First-principles data

We ran DFT (PBEsol) on neutral antisite Ga on the P sublattice (Ga_P) (site 2 of 3) in In4GaP3As2 (Cm, no. 8) (30-atom host supercell) (remark: doubtful: the moment doesn't fit the electron count, so bands are partly filled on this k-mesh) and found that its calculated HOMO-LUMO energy gap ΔEHL is 0.000 eV.

We ran DFT (PBE) on an Al substitutional (Al_Ge) in 2H-Ge (6.25% Al doping, +2.4% biaxial strain in the (0001) plane) and found that its calculated HOMO-LUMO energy gap ΔEHL is 0.000 eV.

When Sb replacing Sn (Sb_Sn) (next to 4 S and 2 Te) in Sn2S3Te (Ima2, no. 46) (1 out of 8) is calculated with vdW-DF-cx, the calculated HOMO-LUMO energy gap ΔEHL is 0.000 eV.

We ran DFT-LDA on Sb replacing Te (Sb_Te) (next to 2 Se) in TeSe (P2, no. 3) (16.7% Sb doping) and found that its calculated HOMO-LUMO energy gap ΔEHL is 0.000 eV.

When the neutral H interstitial (H_i) in Ga3Sb2As (Imm2, no. 44) (30-atom host supercell) is calculated with WC, the calculated HOMO-LUMO energy gap ΔEHL is 0.000 eV.

We ran PBE+rVV10L on a neutral vacancy on the Sn sublattice (V_Sn) (next to 2 Ge, 1 Si and 1 Sn) in SnGeSi (Pm, no. 6) (24-atom host supercell) and found that its calculated HOMO-LUMO energy gap ΔEHL is 0.000 eV.

When neutral antisite Sb on the Bi sublattice (Sb_Bi) (site 3 of 4) in Bi4Sb2Te5Se (P3m1, no. 156) (36-atom host supercell) is calculated with HSE06@PBE (remark: doubtful: the step to a band edge, which was taken from another method's bands, may not hold here), the calculated HOMO-LUMO energy gap ΔEHL is 0.078 eV.

When a neutral vacancy on the Te sublattice (V_Te) (site 2 of 3) in Mo4S4SeTe3 (P3m1, no. 156) (36-atom host supercell) is calculated with r2SCAN+D3(BJ), the calculated HOMO-LUMO energy gap ΔEHL is 0.038 eV.